Calculated properties

NbW2S5Te (Cm)
functional: HSE06+D3(BJ)
density of states within about 0.2 eV of the Fermi level: 0.249 states/eV per atom

Ni4Cr(110) surface (I4/m), thickness t = 11.7 Å
functional: GGA-PBEsol
density of states within about 0.2 eV of the Fermi level: 1.470 states/eV per atom

AlAgAuY(110) surface (F-43m), thickness t = 9.5 Å
functional: TASK
density of states within about 0.2 eV of the Fermi level: 0.402 states/eV per atom

rutile-type tungsten(IV) oxide(101) surface, thickness t = 7.1 Å
functional: GGA-PBEsol
density of states within about 0.2 eV of the Fermi level: 0.313 states/eV per atom

Zr2TiIr2In3 (Amm2), (010) surface, 19.3 Å film
functional: GGA-PBEsol
density of states within about 0.2 eV of the Fermi level: 0.567 states/eV per atom

LaPd2GeSb (P4/nmm)
functional: mBEEF
density of states within about 0.2 eV of the Fermi level: 0.406 states/eV per atom

Ag2AuPt(110) surface (Pmm2), thickness t = 4.6 Å
functional: HSE
density of states within about 0.2 eV of the Fermi level: 0.267 states/eV per atom

trimanganese dinitride, thin film exposing the (101) face, thickness ≈ 11 Å, Cd substituted for the outermost Mn
functional: r²SCAN
density of states within about 0.2 eV of the Fermi level: 0.547 states/eV per atom
spin polarisation near the Fermi level: 16.76 %
largest spin moment on one atom: 2.983 μB